* BaFeRuP2 [#119]: r²SCAN elastic modulus c11 154 GPa, elastic modulus c12 40.7 GPa, elastic modulus c13 58.3 GPa, elastic modulus c33 112 GPa, elastic modulus c44 40.2 GPa, elastic modulus c66 57.4 GPa
* In2TeSe2 [#12]: r2SCAN+rVV10 elastic modulus c11 21.6 GPa, elastic modulus c12 12.8 GPa, elastic modulus c13 11.9 GPa, elastic modulus c22 91.0 GPa, elastic modulus c23 25.4 GPa, elastic modulus c33 75.8 GPa
* Sr2SnBi4 [#115]: r2SCAN+rVV10 spectral position of the reflectivity minimum 560 nm, dip reflectivity R_dip 38 %
* Cs2HgIn2Cl6 [#2]: r2SCAN+rVV10 5p-projected electron count per Cs site in the occupied bands 6.0, occupied Cs 5p band center relative to the valence band maximum -7.19 eV, 5d-projected electron count per Hg site in the occupied bands 10, occupied Hg 5d band center relative to the valence band maximum -3.98 eV, 5s-projected electron count per In site in the occupied bands 1.0, occupied In 5s band center relative to the valence band maximum -5.26 eV
* Sr2NiRh3As4 [#115]: r²SCAN ρ × λ (worst axis) 36.1 ×10⁻¹⁶ Ω m²
* LaPdPtZn2 [#44]: r²SCAN real permittivity ε′ at 633 nm -4.5, ε2 at 633 nm 14
* Y2NiGe6 [#38]: r²SCAN mean atomic volume 19.1 Å³ per atom
* LaSc5Zn6 [Immm]: r²SCAN saturation magnetic polarisation Js 0.043 T, spin polarization P at the Fermi energy 13 %